Calculated properties

formula; space group; system; theory; result
Li2Pd3Ge; P-3m1; -; r2SCAN; "unscreened plasma frequency 5.25 eV; rms Fermi velocity ⟨v_F²⟩^(1/2) 4.90 ×10⁵ m/s; product of electrical resistivity ρ and carrier mean free path λ 10.5 ×10⁻¹⁶ Ω m²; smallest principal plasma frequency 4.94 eV; maximum plasma frequency 5.39 eV; resistivity–mean free path product along the best axis 9.63 ×10⁻¹⁶ Ω m²"
SmAu3Al7; #167; -; r2SCAN; "mean atoms-in-molecules (AIM) basin volume for Sm 18.5 Å3; mean atoms-in-molecules (AIM) basin volume for Au 35.6 Å3; mean atoms-in-molecules (AIM) basin volume for Al 10.4 Å3"
Ta2NbB6; #191; -; r2SCAN; resistivity–mean free path product along the worst axis 6.36 ×10⁻¹⁶ Ω m²
MgIn2F8; #12; -; r2SCAN+SOC; "spin-orbit-induced spin splitting in the valence band 0.00 meV; k-linear spin-splitting coefficient of the valence band 0.00 eV Å; energy separation of the spin-split conduction bands 0.00 meV; spin-splitting coefficient α_CB 0.00 eV Å"
MgInVO4; #76; -; r2SCAN+U; magnetic moment per atom 0.29 Bohr magnetons per atom
Rb2NaNbSe4; #70; -; r2SCAN+rVV10; "mean atoms-in-molecules (AIM) basin volume for Rb 31.0 Å3; mean atoms-in-molecules (AIM) basin volume for Na 10.3 Å3; mean atoms-in-molecules (AIM) basin volume for Nb 15.9 Å3; mean atoms-in-molecules (AIM) basin volume for Se 46.4 Å3"
Ta2Mn21C6; Fmm2; -; r2SCAN; "unscreened plasma frequency 1.07 eV; rms Fermi velocity ⟨v_F²⟩^(1/2) 1.01 ×10⁵ m/s; product of electrical resistivity ρ and carrier mean free path λ 47.2 ×10⁻¹⁶ Ω m²; smallest principal plasma frequency 1.04 eV; maximum plasma frequency 1.12 eV; resistivity–mean free path product along the best axis 44.6 ×10⁻¹⁶ Ω m²"
Hg(AsF6)F; P21/c; -; r2SCAN+rVV10; "11 component of the elastic stiffness tensor in Voigt notation 51.5 GPa; 12 component of the elastic stiffness tensor in Voigt notation 11.9 GPa; 13 component of the elastic stiffness tensor in Voigt notation 25.9 GPa; 22 component of the elastic stiffness tensor in Voigt notation 18.2 GPa; 23 component of the elastic stiffness tensor in Voigt notation 3.1 GPa; 33 component of the elastic stiffness tensor in Voigt notation 48.1 GPa"
Ba2ZrRuO6; #225; -; r2SCAN; "ruthenium site moment 1.14 Bohr magnetons; oxygen site moment 0.09 Bohr magnetons"
CuNiMnS4; #74; -; r2SCAN; formation energy -0.61 eV atom⁻¹
Ac4RhIr2; C2/m; 193Ir Mössbauer spectrum; r2SCAN; Ir Mössbauer isomer shift with respect to iridium metal 2.82 mm/s
IrO2F; #9; -; r2SCAN; "11 component of the elastic stiffness tensor in Voigt notation 193 GPa; 12 component of the elastic stiffness tensor in Voigt notation -6.4 GPa; 13 component of the elastic stiffness tensor in Voigt notation 70.5 GPa; 22 component of the elastic stiffness tensor in Voigt notation 131 GPa; 23 component of the elastic stiffness tensor in Voigt notation 70.7 GPa; 33 component of the elastic stiffness tensor in Voigt notation 181 GPa"